{"compound": "V2Al3", "space_group": "P4132", "system": "(001) surface, 10.0 Å film", "method": "HSEsol", "DOS near EF (about ±0.2 eV) [states/eV per atom]": 0.406}
{"compound": "WTa11 (010) surface", "space_group": "#65", "system": "13.9-Å-thick slab", "method": "HISS", "DOS near EF (about ±0.2 eV) [states/eV per atom]": 0.933}
{"compound": "TaNb7", "space_group": "I4/mmm", "method": "r2SCAN+SOC", "DOS near EF (about ±0.2 eV) [states/eV per atom]": 1.453}
{"compound": "Cu3Ca2", "system": "(10-10)-oriented film, about 11 Å thick, with strontium in place of the outermost calcium", "method": "DFT-PBEsol", "remark": "doubtful", "DOS near EF (about ±0.2 eV) [states/eV per atom]": 0.627}